DFT results

Calculations on V4PdS8 (space group I-4m2) with PBEsol+DMFT yield a largest paramagnetic-state d-shell local moment at long times of 0.716 Bohr magnetons and an instantaneous d-shell moment (maximum over sites) of 1.935 Bohr magnetons.
With r2SCAN meta-GGA, we obtain for Rb$_{2}$LiInF$_{6}$ (space group Fm$\bar{3}$m) a theoretical max. energy gap near E$_{F}$ of 6.507 eV and a theoretical electronic gap between occupied and empty levels of 6.507 eV.
Calculations on a manganese dopant on a scandium site in ScCuZnAl (space group F$\bar{4}$3m) (1 out of 8) with SOGGA (remark: doubtful: it includes the strain energy of another functional's geometry) yield a substitution energy E$_{sub}$ of 1.92 eV.
With HSE06 hybrid DFT, we obtain for the (110) surface of Ir3Ni (space group Pmmm) (8.7 Å film) a theoretical E$_{g}$ of 0.00 eV.
With HSE06 hybrid DFT, we obtain for AuCu$_{2}$SiS$_{4}$ (space group I$\bar{4}$2m) a theoretical E$_{g}$ of 0.00 eV.
Calculations on Hf2Sn3S9Se (space group Cm) with DFT-LDA yield a directional harmonic mean hole mass ⟨1/m$_{h}$*⟩⁻¹ of 0.490 m0.
Calculations on Ta$_{2}$WMo$_{6}$ (space group C2/m) with EAM (force field) yield a K$_{0}$ of 259 GPa.
Calculations on GaAl5P3As3 (space group Pmm2) with r2SCAN-L yield a theoretical max. energy gap near E$_{F}$ of 1.637 eV and a theoretical electronic gap between occupied and empty levels of 1.637 eV.
Calculations on ordered Cs$_{1.5}$Rb$_{0.5}$PdH$_{2}$ (space group Amm2) with r2SCAN meta-GGA yield a volume of 26.3 Å3/atom.
Calculations on a neutral vacant selenium site (site 1 of 7) in Cd$_{6}$HgSe$_{7}$ (space group R3m) (vs. pure elements, 42 atoms/cell) with r2SCAN meta-GGA yield a defect formation energy of 3.02 eV.
Calculations on a neutral oxygen interstitial in Fe$_{2}$Co$_{2}$PtNi$_{3}$ (space group Pmm2) (32-atom supercell) with SCAN+rVV10 yield a density of states within about 0.4 eV of the Fermi energy of 0.595 states/eV per atom, a spin polarisation near the Fermi level of -56.66 %, a M$_{tot}$ per cell of 49.68 Bohr magnetons and a largest local magnetic moment (spin contribution) of 3.218 Bohr magnetons.
With GGA-PBEsol, we obtain for the (010) surface of MgSc3In (space group Cmcm) (10.3 Å film) a density of states within about 0.2 eV of the Fermi energy of 1.677 states/eV per atom.